Calculated properties

r2SCAN run on amorphous mixed oxide of indium, gallium and zinc in the atomic proportions 1:4:1, Ga atom (bonded to 4 O at 1.80 to 1.87 Å) (the lower in coupling of 2 such), undefected host, quenched structure no. 2 (remark: such values missed their lab check; a learned potential made the glass) finished: ⁷¹Ga quadrupole coupling constant (C_Q) = 13.9 MHz, asymmetry parameter of the nuclear quadrupole interaction = 0.46
r2SCAN run on InGaZnO4 (amorphous, quench rate = 270 K/ps), Ga atom (with a share of the trapped electrons; neighbours O at 1.84, 1.88 and 1.97 Å; nearest metal Zn at 2.52 Å; 1.47 Å from the defect) at an O vacancy (charge 0; the missing O was bonded to 1 Ga and 2 Zn; nearest metals Ga at 1.5 Å, Zn at 1.7 Å, Zn at 1.9 Å, Ga at 2.7 Å and Ga at 2.7 Å) (remark: such values missed their lab check; a learned potential made the glass; includes a lasting rearrangement of the glass; the sign means little, as η is near 1) finished: ⁷¹Ga quadrupole coupling constant (C_Q) = -15.3 MHz, asymmetry parameter of the nuclear quadrupole interaction = 0.91
HSE06 on r2SCAN geometries run on amorphous mixed oxide of indium, gallium and zinc in the atomic proportions 1:3:2, Ga atom (bonded to 4 O; 3.71 Å from the defect) at an O vacancy holding two H (charge +2; as one H on metal and a hydroxyl; the missing O was bonded to 2 In and 1 Ga; nearest metals Ga at 1.9 Å, In at 2.1 Å, In at 2.2 Å, Ga at 3.2 Å and Ga at 3.2 Å) (remark: such values missed their lab check; a learned potential made the glass) finished: ⁷¹Ga quadrupole coupling constant (C_Q) = 16.3 MHz
r2SCAN run on amorphous mixed oxide of indium, gallium and zinc in the atomic proportions 1:2:1, Ga atom (bonded to 5 O at 1.85 to 2.04 Å) (the lower in coupling of 2 such), undefected host, quenched structure no. 2 (remark: such values missed their lab check; a learned potential made the glass) finished: ⁷¹Ga quadrupole coupling constant (C_Q) = -4.9 MHz, asymmetry parameter of the nuclear quadrupole interaction = 0.79
LAK on r2SCAN geometries run on amorphous Ga2O3 (a-Ga2O3), Ga atom (bonded to 5 O; 3.31 Å from the defect) at interstitial H (charge +1; as a hydroxyl; nearest metals Ga at 2.5 Å, Ga at 2.6 Å, Ga at 2.6 Å, Ga at 3.2 Å and Ga at 3.3 Å) (remark: such values missed their lab check; a learned potential made the glass) finished: ⁷¹Ga quadrupole coupling constant (C_Q) = -8.6 MHz
r2SCAN run on amorphous ternary oxide containing indium and gallium in a mole ratio of 3 to 1, Ga atom (with a share of the trapped electrons; neighbours O at 1.84, 1.90 and 1.99 Å; nearest metal In at 2.82 Å; 1.6 Å from the defect) at an O vacancy holding one H (charge -1; as H on metal; the missing O was bonded to 4 In; nearest metals Ga at 1.6 Å, In at 2.2 Å, In at 2.3 Å, In at 2.6 Å and In at 3.7 Å) (remark: such values missed their lab check; a learned potential made the glass; it may ionize in a larger cell; metals trap two of the electrons, and in HSE06 such forms are almost never as stable as charge +1; the sign means little, as η is near 1) finished: ⁷¹Ga quadrupole coupling constant (C_Q) = 24.9 MHz, asymmetry parameter of the nuclear quadrupole interaction = 0.88
LAK on r2SCAN geometries run on amorphous ternary oxide containing gallium and zinc in a mole ratio of 1 to 5, Ga atom (with a share of the trapped electrons; neighbours O at 1.90, 1.93 and 1.97 Å; nearest metal Zn at 2.41 Å; 2.93 Å from the defect) at an O vacancy holding one H (charge -1; as H on metal; the missing O was bonded to 1 Ga and 2 Zn; nearest metals Zn at 1.8 Å, Zn at 2.1 Å, Zn at 2.7 Å, Zn at 2.7 Å and Ga at 2.9 Å) (remark: such values missed their lab check; a learned potential made the glass; metals trap two of the electrons, and in HSE06 such forms are almost never as stable as charge +1) finished: ⁷¹Ga quadrupole coupling constant (C_Q) = 36.4 MHz, asymmetry parameter of the nuclear quadrupole interaction = 0.53
HSE06 on r2SCAN geometries run on amorphous ternary oxide containing indium and gallium in a mole ratio of 2 to 1, Ga atom (bonded to 4 O; 3.25 Å from the defect) at interstitial H (charge -1; as a hydroxyl; nearest metals Ga at 2.4 Å, In at 2.7 Å, In at 2.8 Å, In at 2.8 Å and In at 3.2 Å) (remark: such values missed their lab check; a learned potential made the glass; it may ionize in a larger cell; metals trap two of the electrons, and in HSE06 such forms are almost never as stable as charge +1) finished: ⁷¹Ga quadrupole coupling constant (C_Q) = 19.5 MHz
r2SCAN run on amorphous ternary oxide containing indium and gallium in a mole ratio of 1 to 1, Ga atom (bonded to 4 O; 2.46 Å from the defect) at interstitial H (charge -1; as a hydroxyl; nearest metals Ga at 2.4 Å, Ga at 2.5 Å, Ga at 2.5 Å, Ga at 2.8 Å and In at 2.9 Å) (remark: such values missed their lab check; a learned potential made the glass; it may ionize in a larger cell; metals trap two of the electrons, and in HSE06 such forms are almost never as stable as charge +1; includes a lasting rearrangement of the glass) finished: ⁷¹Ga quadrupole coupling constant (C_Q) = 16.5 MHz, asymmetry parameter of the nuclear quadrupole interaction = 0.44
LAK on r2SCAN geometries run on amorphous mixed oxide of indium, gallium and zinc in the atomic proportions 2:2:1, Ga atom (bonded to 5 O at 1.86 to 2.06 Å) (the 3rd highest in coupling of 3 such), undefected host, quenched structure no. 5 (remark: such values missed their lab check; a learned potential made the glass; the sign means little, as η is near 1) finished: ⁷¹Ga quadrupole coupling constant (C_Q) = -12.7 MHz
r2SCAN run on amorphous mixed oxide of indium, gallium and zinc in the atomic proportions 4:1:1, Ga atom (bonded to 4 O; to 5 O without the defect; 2.31 Å from the defect) at an O vacancy (charge +2; the missing O was bonded to 2 In, 1 Ga and 1 Zn; nearest metals Ga at 2.3 Å, In at 2.3 Å, In at 2.5 Å, Zn at 2.7 Å and In at 3.6 Å) (remark: such values missed their lab check; a learned potential made the glass; includes a lasting rearrangement of the glass) finished: ⁷¹Ga quadrupole coupling constant (C_Q) = -8.1 MHz, asymmetry parameter of the nuclear quadrupole interaction = 0.51
HSE06 on r2SCAN geometries run on amorphous mixed oxide of indium, gallium and zinc in the atomic proportions 2:1:1, Ga atom (bonded to 4 O; 2.31 Å from the defect) at an O vacancy (charge +2; the missing O was bonded to 1 In and 2 Ga; nearest metals Ga at 2.3 Å, In at 2.5 Å, Ga at 2.6 Å, In at 3.1 Å and In at 3.6 Å) (remark: such values missed their lab check; a learned potential made the glass) finished: ⁷¹Ga quadrupole coupling constant (C_Q) = 23.3 MHz
LAK on r2SCAN geometries run on amorphous Ga-Zn oxide (Ga:Zn = 5:1), Ga atom (bonded to 4 O; 3.95 Å from the defect) at an O vacancy holding one H (charge +1; as H on metal; the missing O was bonded to 3 Ga; nearest metals Ga at 2.0 Å, Ga at 2.4 Å, Ga at 2.5 Å, Ga at 3.1 Å and Zn at 3.5 Å) (remark: such values missed their lab check; a learned potential made the glass) finished: ⁷¹Ga quadrupole coupling constant (C_Q) = 15.5 MHz
HSE06 on r2SCAN geometries run on amorphous mixed oxide of indium, gallium and zinc in the atomic proportions 3:1:2, Ga atom (bonded to 4 O; 2.90 Å from the defect) at an O vacancy holding one H (charge +1; as H on metal; the missing O was bonded to 1 In, 1 Ga and 2 Zn; nearest metals Zn at 2.0 Å, Zn at 2.0 Å, In at 2.5 Å, Ga at 2.9 Å and Ga at 3.2 Å) (remark: such values missed their lab check; a learned potential made the glass) finished: ⁷¹Ga quadrupole coupling constant (C_Q) = 20.9 MHz